- amorphous InGaZnO4 of low density (5.53 g/cm³), O atom (bonded to 1 Ga and 2 Zn; 2.67 Å from the defect) at interstitial H (charge -1; as a hydroxyl; nearest metals Ga at 2.2 Å, Zn at 2.4 Å, In at 2.7 Å, Ga at 2.8 Å and Zn at 2.9 Å): DFT (r2SCAN) (remark: not checked against measurements; a learned potential made the glass; metals trap two of the electrons, and in HSE06 such forms are almost never as stable as charge +1; includes a lasting rearrangement of the glass; without the cell's charged background, about 0.2 eV higher per unit of positive charge; with the core hole its sign may differ) initial-state O 1s binding-energy shift (relative to its element's mean in the defect-free film) -0.13 eV, initial-state O 1s binding-energy shift (relative to the same atom without the defect) -0.01 eV